Calculated properties

Within ωB97M(2)//PBE0-D3(BJ), the gas-phase reaction Cu(allyl) → Cu + allyl (remark: not checked against measurements) is found to have a bond dissociation enthalpy at 298 K of 186.8 kJ/mol.
Within DFT-r2SCAN, the zirconium monocarbide(211) surface (space group #225) (15.4 Å slab, relaxed in the 1×1 cell, a cut that shares one atomic plane's atoms between the two sides, with C outermost on one side and Zr on the other, on the side cut with C outermost, for the Zr atom 0.75 Å below the outermost atom) (remark: may depend on the slab's thickness; a molecule has left the face, so the crystal has begun to decompose; r2SCAN probably overstates the clean faces' magnetism) is found to have a z − z_bulk (z along the outward surface normal) of -0.17 Å, a displacement parallel to the surface from the ideal bulk site of 0.11 Å, a Bader charge of 1.78 e, a nearest Zr–C separation of 2.191 Å and an atomic magnetic moment of 0.01 μB.
the gas-phase dissociation TeHF⁺ → TeH⁺ + F was studied in ωB97M-V//ωB97X-D3(BJ) (remark: not checked against measurements), where its fragmentation energy at 0 K equals 3.27 eV.
An O atom (neighbours Ga at 1.80 Å (which has 4 O), Ga at 1.92 Å (5 O), In at 2.05 Å (6 O); 3.41 Å from the defect) at an O vacancy (charge +2; the missing O was bonded to 2 Ga and 1 Zn; nearest metals Ga at 2.3 Å, Zn at 2.6 Å, Ga at 3.0 Å, Ga at 3.4 Å and Zn at 3.4 Å) in am-InGaZnO4 (1 eV broadening, energy scale calibrated to ZnO's measured peak) was studied in r2SCAN with a full core hole (remark: such values missed their lab check; a learned potential made the glass), where its O K-edge XANES onset energy at σ = 0.25 Mb equals 532.35 eV, its O K-edge XAS intensity-weighted average energy (IWAE, 528–548 eV) equals 539.05 eV, its O K-edge NEXAFS peak position (1st of 2) equals 534.7 eV and its O K-edge NEXAFS peak energy (2nd peak out of 2) equals 539.3 eV.
Within G0W0 from r2SCAN + r2SCAN relaxation energies, an Ag_i center in quartz (silicon dioxide) (space group #154) (remark: a lower state may be missing; less sure for a partly filled d or f shell; an unsure finite-size correction; the carriers may be the host's own; a charge may not be stable; the host's gap may be too narrow; not converged with the cell's size; not checked against measurements) is found to have a transition level ε(2+/+) measured from the VBM of 0.51 eV.
Within DFT-HSE06, the H_i–V_Al pair in wurtzite aluminum nitride (space group #186) (charge +1, spin 3/2, about Cs symmetry, nucleus: Al with 4 N at 1.87 to 1.88 Å, 1.88 Å from the atom with the most spin, mean of 2 alike, the higher in isotropic coupling's size of 2 such) (remark: a state with opposed spins is lower; the ground state is unsure; the sign means little, as η is near 1) is found to have an aluminum-27 nuclear quadrupole coupling eQV_zz/h of 3.02 MHz and an asymmetry parameter η of 0.98.
Sn-doped monoclinic Hf0.5Zr0.5O2 (P21/c) with 6.25% of cation sites doped and uncompensated O vacancies on 1.56% of O sites (stress-free, one quasi-random Hf15Zr15Sn2O63 cell) was studied in r2SCAN+rVV10, where its beta angle of the monoclinic unit cell equals 98.7 ° and its volume per cation equals 34.60 Å3.
the gas-phase reaction Si2H6 + NH3 → SiH3(NH2) + SiH4 was studied in transition-state theory on ωB97M(2)//PBE0-D3(BJ) (remark: not checked against measurements; the barrier from the reactants' complex may be much higher), where its log10 of the pseudo-first-order rate constant in s⁻¹ at 100 Pa of co-reactant and 200 °C equals -14.7, its log10 of the pseudo-first-order rate constant in s⁻¹ at 100 Pa of co-reactant and 300 °C equals -11.6 and its log10 of the pseudo-first-order rate constant in s⁻¹ at 100 Pa of co-reactant and 400 °C equals -9.3.
Within RPBE//rev-vdW-DF2, the Si-terminated MoSi2(10-11) slab (hexagonal bulk structure) with C2H2 adsorbed (remark: the same calculation in rev-vdW-DF2 missed its lab check on binding energies) is found to have a harmonic ΔG_ads at 200 °C, 10 Pa of -0.75 eV, a harmonic ΔG_ads at 300 °C, 10 Pa of -0.48 eV and a harmonic ΔG_ads at 400 °C, 10 Pa of -0.22 eV.
A Zn atom (bonded to 4 O; 3.19 Å from the defect) at an O vacancy holding two H (charge +2; as one H on metal and a hydroxyl; the missing O was bonded to 1 In, 1 Ga and 2 Zn; nearest metals In at 2.0 Å, Zn at 2.2 Å, Zn at 2.4 Å, Ga at 2.6 Å and Zn at 3.5 Å) in amorphous 1:1:2 indium-gallium-zinc oxide was studied in DFT-r2SCAN (remark: such values missed their lab check; a learned potential made the glass; includes a lasting rearrangement of the glass), where its QCC C_Q for Zn-67 equals -15.0 MHz and its electric field gradient asymmetry parameter equals 0.88.
The reaction Mo(cht)(CO)3 → C10H7MoO3* + H* (by C-H scission; Mo(cht)(CO)3 = tricarbonyl(cycloheptatriene)molybdenum) on bare C54-TiSi2(001) (1.57 nm² cell, gas at 10 Pa) was studied in transition-state theory on r2SCAN+rVV10 (remark: this method missed its lab check on sticking probabilities; a lower path may exist; a lower, reacted state exists; includes a rearrangement of the surface; other bonds change too; the adsorbed molecule has a nearly broken bond; the slab has a lower form), where its Arrhenius activation energy of the surface reaction starting from the adsorbed state at 250 °C equals 0.96 eV, its log10 of the frequency factor for reaction of the adsorbed molecule in s⁻¹ at 250 °C equals 10.6 and its log k (base 10, k in s⁻¹) for the surface reaction from the adsorbed state at 250 °C equals 1.3.
Within ωB97M-V//ωB97X-D3(BJ), gaseous HfCl(NMe2) (name: chloro(dimethylamido)hafnium) (remark: not checked against measurements; the spin-orbit correction may lower a closed shell slightly too much) is found to have a vertical ionisation energy (VIE) of 6.94 eV, an adiabatic ionization potential of 6.64 eV, an EA_v of 0.36 eV and an adiabatic electron affinity EA_ad of 0.55 eV.
Na on Ga's site in wurtzite GaN (space group P63mc) (charge +1, spin 3/2, about C3v symmetry, nucleus: Ga with 4 N at 1.94 to 1.95 Å, 3.45 Å from the atom with the most spin, mean of 3 alike) was studied in DFT-HSE06, where its N↑ − N↓ in the atom's Voronoi cell equals -0.002 electrons, its local s-channel spin population (PAW-sphere projection) equals -0.001 electrons and its PAW-sphere p spin population of the atom equals -0.001 electrons.
The reaction Si-O + HF → Si-F + H-O of one molecule with one Si-O bond in amorphous Hf2Si2O5N2 (at one 1.6 Å bond picked for a low transition state, with the attacked Si bonded to 3 O and 1 N, and the leaving O to 1 Si and 1 Hf at an angle of 137° to the bond) was studied in r2SCAN+rVV10 (remark: barely checked against measurements; a learned potential made the glass; other bonds change too; probably about 0.2 eV too low, to judge by coupled cluster on molecules; the search is unsure in glasses with a metal; the highest of 2 saddles; the attacked bond doesn't fully break), where its TS energy (relative to the isolated molecule and bare glass) equals -0.52 eV.
Within ωB97M-V//ωB97X-D3(BJ), the electron-attachment-induced fragmentation of vapor-phase MnI3 into MnI2⁻ and neutral I (remark: not checked against measurements; spin-contaminated) is found to have a thermochemical threshold at 0 K of -1.11 eV.
Within B3LYP-D4/C-PCM, the third transition state in the aqueous oxidation of the Si-Si bond of Si(SiH3)(OH)2-SiH3 (a cluster model of silicon) by H2O2 (3 further explicit waters, etchant at 1 mol/L, multistep oxidation; at this point: Si-O forms, Si-Si breaks, O-O breaks and 3 H transfers) is found to have a Si–Si_LG distance (LG: leaving group) of 2.467 Å and an imaginary-mode frequency ν_i (magnitude) of 374 cm-1.